Simulation summary

Electrons in C3H4LiN7O (P-1) was studied in HSE06 with spin–orbit coupling, where its S (300 K, doping 1e+18 cm⁻³) equals -569 μV K⁻¹, its S (300 K, doping 1e+19 cm⁻³) equals -372 μV K⁻¹, its S (300 K, doping 1e+20 cm⁻³) equals -185 μV K⁻¹ and its S (300 K, doping 1e+21 cm⁻³) equals -40 μV K⁻¹.